LAK on r2SCAN geometries run on amorphous gallium-zinc oxide (5:1 Ga:Zn), O atom (bonded to 2 Ga and 1 Zn; 3.14 Å from the defect) at interstitial H (charge +1; as a hydroxyl; nearest metals Ga at 2.5 Å, Ga at 2.6 Å, Ga at 2.6 Å, Ga at 2.7 Å and Ga at 3.3 Å) (remark: such values missed their lab check; a learned potential made the glass; includes a lasting rearrangement of the glass) finished: ¹⁷O quadrupolar coupling constant C_Q = 3.35 MHz
rev-vdW-DF2 run on CH3OH/Ir(111) with 1.9 acac nm⁻² preadsorbed, 1.61 nm² cell, acac: acetylacetonate (remark: this method missed its lab check on clean surfaces) finished: adsorption energy E_ads (negative = bound) = -0.81 eV